crystal, method, remark, result
Pt₃Ge (112) deposited on Sb₂S₃ (100), r²SCAN+rVV10 with HSE06 band edges, this method failed a lab check: a barrier's change between two metals on one substrate, electron barrier height 0.75 eV; hole barrier height 1.03 eV
ZnSe (001)–Cd interface, DFT (r2SCAN), -, interface energy 0.10 J/m²
I41/amd TiO2(112) on F-43m GaAs(110), r²SCAN+rVV10, -, work of separation 0.48 J/m²; shortest nearest-neighbour distance across the interface 1.86 angstrom; interface dipole (ID) 0.15 eV
Si/a-Y₀.₇Zr₀.₃O₁.₆₅ interface, dielectric-dependent PBE0, a learned potential made the glass; this method failed its lab check, calculated electronic band gap of the insulating layer 6.032 eV